Compound, Symmetry, Case, Method, Remark, Result, measured
rock-salt PbSe, Fm-3m, "(001) slab, 9.3 Å slab", DFT-r2SCAN, -, ionisation energy 4.49 eV, -
orthorhombic W₂Ta, Fmmm, "(001) slab, 13.5 Å slab", DFT-PBEsol, -, mean density of states in a window of roughly ±0.2 eV centred on EF 0.606 states/eV per atom, -
Ni2Cu5, C2/m, -, EAM (force field), -, lowest zone-centre optic mode frequency (negative when imaginary) 120.3 cm-1, -
rhombohedral AlGaNAs, R3m, -, DFT-PBE, -, cell length a 3.549 angstrom; unit-cell edge length c 18.27 angstrom, -
β-PbF₂, -, "(111) slab, 13.6 Å slab", optB88-vdW, -, surface energy γ 0.38 J/m², -
monoclinic TaFeO₄, P2₁/c, "(001) slab, 7.6 Å slab", DFT-PBEsol, not the ground state, magnetic moment 0.61 Bohr magnetons per atom, -
cubic FeMn, Pm-3m, "(110) slab, 11.6 Å slab", DFT (LDA), doubtful, surface energy γ 3.11 J/m², -
akimotoite (MgSiO3), R-3, -, DFT-PBE, -, enthalpy of formation -2.68 eV atom⁻¹, "formation enthalpy -1509 kJ/mol (akimotoite, 298 K)"
orthorhombic GeSn₂SiO₈, Imm2, -, MACE-MPA-0 (machine-learned potential), -, incompressibility 191 GPa, -
tetragonal Co₆TaTi, P4/mmm, -, DFT-PBE, -, magnetic moment 0.54 Bohr magnetons per atom, -
orthorhombic Ni₄Pd₃Ge₄Si, Fmm2, "Zn substituting for Pd (ZnPd) (site 1 of 2), 1/6 substitution", DFT (LDA), -, mean density of states in a window of roughly ±0.4 eV centred on EF 0.463 states/eV per atom, -
hexagonal MoTiN₂, P-6m2, "neutral Ti vacancy defect (VTi), 36-atom host supercell, chemical potentials taken from the elemental phases", PET-OMat-S (machine-learned potential), -, energy of formation 2.25 eV, -